Computed values

Within DFT (PBE), vanadium on the Hf site (8-fold site) in hexagonal Hf5Si3N (#193) (1/20 substitution) is found to have a substitutional energy of -0.02 eV. Al on the Pb site (site 1 of 3) in monoclinic Pb5SSe4 (#12) (1/15 substitution) was studied in MACE-MPA-0 (machine-learned potential), where its substitutional energy equals 0.20 eV. Within DFT (PBEsol), Ge on the P site (site 1 of 2) in orthorhombic GaAlP2 (#26) (1/16 substitution) is found to have a substitutional energy of 2.04 eV. Within SCAN, Ni substituting for Ru in LaRuSi (P4/nmm) (1 in 8) (remark: doubtful: it includes the strain energy of another functional's geometry) is found to have a substitutional energy of 0.40 eV. Sb on the Se site in orthorhombic Cd4S2TeSe (#25) (1/4 substitution) was studied in r2SCAN meta-GGA, where its substitutional energy equals 2.31 eV. Se on the S site in lautite (CuAsS) (1/8 substitution) was studied in DFT (PBE), where its substitutional energy equals 0.18 eV. P substituting for C (next to 4 Hf and 2 Ta) in HfTa2C3 (I4/mmm) (1 in 15) was studied in DFT (PBE) (remark: doubtful: it includes the strain energy of another functional's geometry), where its substitutional energy equals 1.88 eV. Within PBE+D3(BJ), Ga on the Zn site in trigonal Hg3Zn3Se3Te2S (#157) (1/9 substitution) (remark: doubtful: it includes the strain energy of another functional's geometry) is found to have a substitutional energy of 0.68 eV. As substituting for Si in 3R-CaSi2 (R-3m) (1 in 32) was studied in PBEsol+D3(BJ) (remark: doubtful: it includes the strain energy of another functional's geometry), where its substitutional energy equals -0.24 eV. Within PET-MAD-S 1.6 (machine-learned potential), Sb substituting for As (next to 1 Al and 3 Ga) in CuPt-ordered GaAlAs2 (R3m) (1 in 14) is found to have a substitutional energy of 0.66 eV. Within DFT (PBEsol), Ge on the Al site (4-fold site) in rhombohedral RuCuAl4 (#166) (1/16 substitution) is found to have a substitutional energy of -0.03 eV. As on the Ge site (next to 1 Ge and 3 Si) in triclinic GeSi2 (#1) (1/8 substitution) was studied in DFT (PBEsol) (remark: doubtful), where its substitutional energy equals 0.37 eV. Bi on the Sn site in monoclinic SnGe2O6 (#15) (1/4 substitution) was studied in RPBE (remark: doubtful: it includes the strain energy of another functional's geometry), where its substitutional energy equals 1.93 eV. Se substituting for S (site 5 of 6) in HgZn2S3 (P3m1) (1 in 18) was studied in vdW-DF2 (remark: doubtful: it includes the strain energy of another functional's geometry), where its substitutional energy equals 0.71 eV. Within r2SCAN meta-GGA, P on the Se site (next to 4 Hg) in trigonal HgZn2S2Se (#156) (1/6 substitution) (remark: doubtful: it includes the strain energy of another functional's geometry) is found to have a substitutional energy of 0.81 eV. Sb on the Sn site (site 2 of 2) in monoclinic PdAuSn8 (#5) (1/24 substitution) was studied in DFT (PBE) (remark: doubtful: it includes the strain energy of another functional's geometry), where its substitutional energy equals 0.17 eV.